Relaxed structures from a DFT study of interstitial N at the Lomer edge dislocation in C (Fd-3m)

They can include metastable forms and reference structures, such as a clean host or a free molecule. Learned potentials proposed many of the starting structures, and made any amorphous part.

The defect in the dipole's cell (C560N, net moment 1 μB), relaxed in r2SCAN:
561
Lattice="12.608 -12.6352 -1.2587 12.6073 12.6352 1.2585 0 0 10.0687" pbc="T T T"
C 12.624 -11.262 0.002
C 13.989 -10.376 0.001
C 11.489 -10.317 0.007
C 12.909 -7.662 0.001
C 15.441 -7.691 0.001
C 7.975 -7.568 0
C 10.437 -7.626 0.001
C 11.685 -6.755 0
C 14.184 -6.771 0.001
C 16.74 -6.79 0.001
C 6.721 -6.737 0
C 9.222 -6.739 0
C 5.481 -4.232 0
C 7.959 -4.231 0
C 10.391 -4.132 0
C 12.85 -4.072 0.001
C 15.38 -4.045 0.005
C 17.963 -4.012 0.015
C 20.613 -3.96 -0.012
C 6.72 -3.433 0
C 4.311 -3.305 0
C 9.129 -3.304 0
C 11.546 -3.19 0
C 14.039 -3.152 0.001
C 16.592 -3.105 0.005
C 19.224 -3.059 0.015
C 22.02 -3.06 -0.005
C 5.924 -0.848 0
C 7.52 -0.848 0
C 1.002 -0.465 0.001
C 3.504 -0.544 0
C 9.944 -0.544 0
C 12.453 -0.472 0
C 14.981 -0.428 0
C 23.71 -0.398 0.005
C 17.581 -0.337 -0.003
C 21.233 -0.195 0.034
C 19.262 -2.088 1.242
C 20.97 -1.14 1.246
C 12.481 -12.152 1.26
C 14.07 -9.481 1.259
C 11.572 -9.429 1.261
C 12.872 -8.556 1.26
C 15.411 -8.602 1.259
C 10.405 -8.493 1.26
C 6.72 -5.901 1.258
C 9.22 -5.893 1.258
C 11.681 -5.873 1.259
C 14.179 -5.866 1.261
C 16.735 -5.865 1.264
C 19.317 -5.848 1.258
C 5.468 -5.068 1.258
C 7.972 -5.067 1.258
C 10.43 -5.001 1.258
C 12.898 -4.967 1.259
C 15.426 -4.954 1.262
C 18.004 -4.925 1.266
C 6.721 -2.625 1.258
C 4.379 -2.439 1.258
C 9.064 -2.438 1.258
C 11.459 -2.297 1.259
C 13.962 -2.255 1.26
C 16.552 -2.193 1.261
C 22.101 -2.167 1.258
C 5.637 -1.675 1.258
C 7.806 -1.675 1.258
C 3.32 -1.432 1.258
C 10.124 -1.432 1.258
C 12.595 -1.359 1.259
C 15.124 -1.313 1.26
C 23.55 -1.293 1.259
C 17.753 -1.205 1.257
C 5.171 1.19 1.258
C 8.274 1.191 1.258
C 2.542 1.314 1.259
C 10.907 1.312 1.258
C 13.442 1.361 1.258
C 15.92 1.428 1.257
C 22.777 1.47 1.27
C 18.253 1.659 1.253
C 20.434 1.69 1.261
C 6.721 2.076 1.258
C 3.978 2.186 1.258
C 9.466 2.188 1.258
C 12.069 2.257 1.258
C 14.583 2.296 1.258
C 16.99 2.427 1.256
C 21.693 2.455 1.263
C 19.334 2.622 1.257
C 5.421 4.903 1.259
C 8.012 4.909 1.258
C 10.603 4.952 1.258
C 13.143 4.969 1.258
C 15.618 4.998 1.257
C 18.076 5.063 1.258
C 6.714 5.847 1.258
C 9.294 5.861 1.257
C 11.86 5.868 1.258
C 14.366 5.874 1.258
C 16.829 5.891 1.258
C 15.655 8.502 1.258
C 10.639 8.612 1.257
C 13.19 8.567 1.258
C 14.5 9.446 1.258
C 12 9.496 1.258
C 12.619 -11.265 2.517
C 13.987 -10.376 2.517
C 11.483 -10.323 2.517
C 12.91 -7.661 2.517
C 15.442 -7.69 2.518
C 7.974 -7.567 2.517
C 10.437 -7.625 2.517
C 11.685 -6.754 2.517
C 14.184 -6.771 2.518
C 16.742 -6.788 2.519
C 6.72 -6.736 2.517
C 9.221 -6.739 2.517
C 5.481 -4.232 2.517
C 7.96 -4.231 2.517
C 10.393 -4.131 2.517
C 12.857 -4.07 2.517
C 15.397 -4.038 2.519
C 17.997 -3.978 2.518
C 20.634 -3.958 2.512
C 6.721 -3.433 2.517
C 4.311 -3.305 2.517
C 9.131 -3.304 2.517
C 11.551 -3.189 2.517
C 14.052 -3.15 2.518
C 16.63 -3.094 2.518
C 22.015 -3.076 2.515
C 19.313 -2.993 2.513
C 5.923 -0.848 2.517
C 7.521 -0.847 2.517
C 0.993 -0.467 2.518
C 3.501 -0.544 2.517
C 9.945 -0.544 2.517
C 12.457 -0.472 2.517
C 14.991 -0.426 2.517
C 23.681 -0.411 2.519
C 17.603 -0.319 2.516
C 21.08 -0.296 2.517
C 5.003 0.312 2.517
C 8.442 0.313 2.517
C 2.4 0.429 2.517
C 11.048 0.428 2.517
C 13.582 0.474 2.517
C 16.099 0.542 2.516
C 22.586 0.569 2.521
C 18.538 0.838 2.514
C 20.146 0.852 2.515
C 6.721 3.001 2.517
C 4.043 3.09 2.517
C 9.4 3.093 2.517
C 11.985 3.152 2.517
C 14.493 3.189 2.516
C 16.92 3.296 2.515
C 21.75 3.315 2.519
C 19.331 3.431 2.516
C 5.407 3.971 2.517
C 8.031 3.975 2.517
C 10.636 4.039 2.516
C 13.184 4.072 2.516
C 15.655 4.127 2.516
C 18.089 4.227 2.516
C 20.571 4.233 2.517
C 16.829 6.738 2.516
C 9.293 6.792 2.514
C 11.86 6.777 2.516
C 14.366 6.758 2.516
C 15.617 7.631 2.517
C 8.005 7.742 2.513
C 10.604 7.698 2.515
C 13.145 7.669 2.516
C 14.592 10.339 2.517
C 12.09 10.389 2.518
C 13.461 11.281 2.517
C 12.481 -12.152 3.774
C 14.07 -9.482 3.774
C 11.572 -9.43 3.772
C 12.871 -8.557 3.773
C 15.411 -8.602 3.775
C 10.405 -8.494 3.773
C 6.72 -5.901 3.775
C 9.22 -5.893 3.775
C 11.682 -5.873 3.775
C 14.183 -5.864 3.775
C 16.742 -5.857 3.775
C 19.323 -5.843 3.775
C 5.468 -5.068 3.775
C 7.972 -5.067 3.775
C 10.431 -5.001 3.775
C 12.901 -4.966 3.775
C 15.433 -4.949 3.775
C 18.021 -4.907 3.775
C 6.721 -2.625 3.775
C 4.378 -2.439 3.775
C 9.065 -2.437 3.775
C 11.461 -2.296 3.775
C 13.969 -2.254 3.775
C 16.569 -2.188 3.775
C 22.084 -2.175 3.775
C 19.311 -2.07 3.775
C 5.637 -1.675 3.775
C 7.806 -1.674 3.775
C 3.319 -1.433 3.775
C 10.126 -1.432 3.775
C 12.598 -1.359 3.775
C 15.131 -1.311 3.775
C 23.534 -1.298 3.775
C 17.767 -1.194 3.775
C 20.904 -1.175 3.775
C 5.171 1.19 3.775
C 8.274 1.191 3.775
C 2.541 1.313 3.775
C 10.908 1.313 3.775
C 13.443 1.361 3.775
C 15.921 1.429 3.775
C 22.757 1.451 3.775
C 18.25 1.665 3.775
C 20.425 1.678 3.775
C 6.722 2.076 3.775
C 3.978 2.186 3.775
C 9.466 2.188 3.775
C 12.069 2.257 3.775
C 14.582 2.297 3.775
C 16.987 2.43 3.775
C 21.685 2.446 3.775
C 19.333 2.621 3.775
C 5.422 4.905 3.776
C 8.013 4.91 3.775
C 10.603 4.953 3.775
C 13.143 4.969 3.775
C 15.618 4.999 3.775
C 18.076 5.063 3.775
C 6.716 5.85 3.776
C 9.294 5.862 3.775
C 11.86 5.868 3.775
C 14.366 5.874 3.775
C 16.829 5.891 3.775
C 15.654 8.502 3.775
C 10.64 8.61 3.775
C 13.189 8.566 3.775
C 14.498 9.446 3.775
C 11.994 9.492 3.775
C 12.624 -11.262 5.031
C 13.988 -10.376 5.032
C 11.489 -10.317 5.026
C 12.909 -7.662 5.032
C 15.441 -7.691 5.032
C 7.975 -7.568 5.033
C 10.438 -7.626 5.032
C 11.685 -6.755 5.033
C 14.184 -6.772 5.032
C 16.742 -6.788 5.031
C 6.721 -6.737 5.034
C 9.222 -6.739 5.033
C 5.481 -4.232 5.034
C 7.96 -4.231 5.034
C 10.393 -4.131 5.033
C 12.857 -4.07 5.033
C 15.397 -4.038 5.032
C 17.997 -3.978 5.032
C 20.634 -3.958 5.039
C 6.721 -3.433 5.034
C 4.311 -3.305 5.034
C 9.131 -3.304 5.034
C 11.55 -3.189 5.033
C 14.052 -3.15 5.033
C 16.63 -3.095 5.032
C 22.015 -3.076 5.036
C 19.313 -2.993 5.038
C 5.923 -0.848 5.034
C 7.521 -0.847 5.034
C 0.993 -0.467 5.033
C 3.501 -0.544 5.034
C 9.945 -0.544 5.034
C 12.457 -0.472 5.033
C 14.991 -0.426 5.033
C 23.681 -0.411 5.031
C 17.603 -0.319 5.035
C 21.08 -0.296 5.033
C 5.003 0.312 5.034
C 8.442 0.313 5.034
C 2.4 0.428 5.033
C 11.048 0.428 5.034
C 13.582 0.474 5.033
C 16.099 0.542 5.034
C 22.586 0.569 5.029
C 18.538 0.838 5.036
C 20.146 0.852 5.035
C 6.721 3.001 5.034
C 4.043 3.09 5.034
C 9.4 3.093 5.034
C 11.985 3.152 5.034
C 14.493 3.189 5.034
C 16.92 3.296 5.035
C 21.75 3.315 5.031
C 19.331 3.43 5.034
C 5.408 3.972 5.034
C 8.032 3.976 5.034
C 10.636 4.039 5.034
C 13.184 4.072 5.034
C 15.655 4.127 5.034
C 18.089 4.227 5.034
C 20.571 4.233 5.033
C 16.829 6.738 5.034
C 9.294 6.792 5.034
C 11.861 6.776 5.034
C 14.367 6.758 5.034
C 15.617 7.631 5.034
C 8.01 7.742 5.034
C 10.605 7.696 5.034
C 13.145 7.669 5.034
C 14.589 10.339 5.034
C 12.082 10.387 5.034
C 13.456 11.28 5.034
C 12.489 -12.15 6.29
C 14.071 -9.481 6.291
C 11.573 -9.429 6.29
C 12.872 -8.557 6.291
C 15.411 -8.602 6.291
C 10.407 -8.493 6.291
C 6.721 -5.902 6.292
C 9.22 -5.893 6.292
C 11.681 -5.874 6.291
C 14.179 -5.866 6.29
C 16.735 -5.865 6.286
C 19.317 -5.848 6.292
C 5.468 -5.068 6.292
C 7.972 -5.067 6.292
C 10.43 -5.002 6.292
C 12.898 -4.968 6.291
C 15.426 -4.954 6.288
C 18.004 -4.925 6.284
C 6.721 -2.625 6.292
C 4.379 -2.439 6.292
C 9.064 -2.438 6.292
C 11.459 -2.297 6.292
C 13.962 -2.255 6.291
C 16.552 -2.193 6.289
C 22.101 -2.167 6.293
C 19.262 -2.088 6.309
C 5.637 -1.675 6.292
C 7.806 -1.675 6.292
C 3.32 -1.433 6.292
C 10.124 -1.432 6.292
C 12.595 -1.359 6.291
C 15.123 -1.313 6.29
C 23.55 -1.293 6.291
C 17.753 -1.205 6.293
C 20.97 -1.14 6.304
C 5.171 1.19 6.292
C 8.274 1.191 6.292
C 2.542 1.314 6.292
C 10.907 1.312 6.292
C 13.442 1.361 6.292
C 15.92 1.428 6.293
C 22.777 1.47 6.28
C 18.253 1.659 6.297
C 20.433 1.69 6.289
C 6.722 2.076 6.292
C 3.978 2.186 6.292
C 9.466 2.188 6.292
C 12.069 2.257 6.292
C 14.583 2.296 6.293
C 16.99 2.427 6.295
C 21.693 2.455 6.287
C 19.334 2.622 6.293
C 5.422 4.905 6.292
C 8.013 4.91 6.292
C 10.603 4.952 6.293
C 13.143 4.969 6.293
C 15.618 4.998 6.293
C 18.077 5.063 6.293
C 6.716 5.85 6.292
C 9.294 5.862 6.293
C 11.86 5.868 6.293
C 14.366 5.874 6.293
C 16.829 5.891 6.293
C 15.655 8.502 6.292
C 10.64 8.61 6.293
C 13.189 8.566 6.292
C 14.498 9.446 6.292
C 11.994 9.492 6.292
C 15.441 -7.691 7.55
C 14.184 -6.772 7.55
C 16.74 -6.79 7.549
C 12.85 -4.072 7.549
C 15.38 -4.045 7.545
C 17.963 -4.012 7.535
C 14.039 -3.152 7.549
C 16.592 -3.105 7.545
C 19.224 -3.059 7.535
C 1.002 -0.465 7.55
C 14.981 -0.428 7.55
C 23.71 -0.398 7.545
C 21.233 -0.195 7.516
C 22.622 0.598 7.527
C 20.183 0.869 7.544
C 21.753 3.317 7.549
C 12.09 10.389 7.55
C 12.626 -11.261 7.551
C 13.989 -10.376 7.551
C 11.49 -10.317 7.551
C 12.909 -7.662 7.55
C 7.976 -7.568 7.551
C 10.438 -7.626 7.551
C 11.685 -6.755 7.551
C 6.721 -6.737 7.551
C 9.222 -6.739 7.551
C 5.481 -4.232 7.551
C 7.96 -4.231 7.551
C 10.391 -4.132 7.55
C 20.613 -3.96 7.562
C 6.72 -3.433 7.551
C 4.311 -3.305 7.551
C 9.129 -3.304 7.551
C 11.546 -3.19 7.55
C 22.02 -3.06 7.555
C 5.924 -0.848 7.551
C 7.52 -0.848 7.551
C 3.504 -0.544 7.551
C 9.944 -0.544 7.551
C 12.453 -0.472 7.55
C 17.581 -0.337 7.553
C 5.003 0.312 7.551
C 8.442 0.313 7.551
C 2.403 0.429 7.55
C 11.047 0.427 7.551
C 13.58 0.473 7.55
C 16.096 0.536 7.55
C 18.551 0.817 7.553
C 6.721 3.001 7.551
C 4.043 3.09 7.55
C 9.4 3.093 7.551
C 11.985 3.152 7.551
C 14.494 3.188 7.551
C 16.923 3.294 7.552
C 19.333 3.43 7.551
C 5.407 3.971 7.55
C 8.031 3.975 7.551
C 10.636 4.039 7.551
C 13.185 4.072 7.551
C 15.656 4.126 7.552
C 18.091 4.226 7.551
C 20.573 4.233 7.551
C 16.829 6.738 7.551
C 9.293 6.792 7.553
C 11.86 6.777 7.552
C 14.366 6.758 7.551
C 15.618 7.631 7.551
C 8.005 7.742 7.555
C 10.604 7.698 7.552
C 13.145 7.669 7.551
C 14.592 10.339 7.55
C 13.461 11.281 7.55
C 12.489 -12.15 8.812
C 14.071 -9.481 8.81
C 11.573 -9.429 8.812
C 12.872 -8.556 8.81
C 15.411 -8.602 8.81
C 10.407 -8.492 8.811
C 6.72 -5.902 8.809
C 9.22 -5.893 8.81
C 11.68 -5.874 8.81
C 14.178 -5.866 8.81
C 16.733 -5.866 8.809
C 19.314 -5.851 8.809
C 5.468 -5.068 8.809
C 7.972 -5.067 8.81
C 10.429 -5.002 8.81
C 12.897 -4.967 8.81
C 15.424 -4.954 8.809
C 18.001 -4.929 8.809
C 6.721 -2.625 8.809
C 4.38 -2.439 8.81
C 9.062 -2.438 8.809
C 11.452 -2.297 8.809
C 13.939 -2.255 8.809
C 16.462 -2.199 8.809
C 18.988 -2.202 8.809
C 22.165 -2.147 8.809
C 5.638 -1.675 8.81
C 7.806 -1.675 8.809
C 3.323 -1.432 8.81
C 10.122 -1.433 8.809
C 12.586 -1.362 8.809
C 15.093 -1.322 8.809
C 17.623 -1.266 8.809
C 23.576 -1.291 8.809
N 19.81 -1.147 8.809
C 21.162 -1.021 8.809
C 5.172 1.19 8.809
C 8.274 1.191 8.809
C 2.543 1.314 8.809
C 10.907 1.312 8.809
C 13.443 1.36 8.81
C 15.923 1.425 8.809
C 22.78 1.472 8.809
C 18.264 1.651 8.809
C 20.439 1.691 8.809
C 6.721 2.076 8.809
C 3.978 2.186 8.809
C 9.466 2.188 8.809
C 12.069 2.256 8.81
C 14.584 2.295 8.81
C 16.995 2.421 8.809
C 21.696 2.456 8.809
C 19.338 2.62 8.809
C 5.421 4.903 8.809
C 8.012 4.909 8.81
C 10.603 4.952 8.81
C 13.143 4.969 8.81
C 15.618 4.998 8.809
C 18.077 5.063 8.809
C 6.714 5.847 8.809
C 9.294 5.861 8.81
C 11.86 5.868 8.81
C 14.366 5.874 8.81
C 16.829 5.891 8.809
C 15.655 8.502 8.809
C 10.639 8.612 8.81
C 13.19 8.567 8.809
C 14.5 9.446 8.809
C 12 9.496 8.81
C 5.003 0.312 10.068
C 8.442 0.313 10.068
C 2.403 0.429 10.069
C 11.047 0.427 10.068
C 13.58 0.473 10.069
C 16.096 0.536 10.069
C 22.622 0.598 10.091
C 18.551 0.817 10.066
C 20.183 0.869 10.075
C 6.72 3 10.068
C 4.043 3.09 10.068
C 9.399 3.093 10.068
C 11.985 3.152 10.068
C 14.494 3.188 10.068
C 16.923 3.294 10.067
C 21.753 3.317 10.07
C 19.333 3.43 10.067
C 5.407 3.971 10.068
C 8.031 3.975 10.068
C 10.636 4.038 10.068
C 13.185 4.071 10.068
C 15.656 4.126 10.067
C 18.091 4.226 10.068
C 20.573 4.233 10.068
C 16.829 6.738 10.068
C 9.292 6.791 10.068
C 11.86 6.777 10.068
C 14.366 6.758 10.068
C 15.618 7.631 10.068
C 8.002 7.737 10.068
C 10.603 7.699 10.068
C 13.145 7.67 10.068
C 14.597 10.34 10.068
C 12.108 10.394 10.068
C 13.469 11.281 10.068
